Simulation summary

When CsAlI₄ in I4̄ is calculated with HSE06, the computed smallest direct gap is 4.83 eV. When LaCoO₃ in P1̄ is calculated with r2SCAN+U, the density is 7.11 g/cc and the signed distance to the hull of all other phases (positive above) is -28 meV per atom. In experiments on LaCoO3 (R-3c), the density is 7280 kg/m³ (298 K, from lattice constants).